First-principles data

slab model of the orthorhombic Pca21 Hf0.5Zr0.5O2 (010) surface (free-standing, 6 cation layers), polar axis c, Hf and Zr in alternate planes, 2×1 cell, bare, doped with 1 Sr for Hf and 1 O vacancy per 53 Å² cell, dopants in the outermost cation layer / PBEsol on r2SCAN+rVV10 geometries (remark: not checked against measurements) / dopant formation energy with rock-salt SrO as source and monoclinic HfO2 as sink -1.116 eV per Sr / doping-induced change in the vacuum level difference (dopant-side surface minus opposite surface) -1.41 eV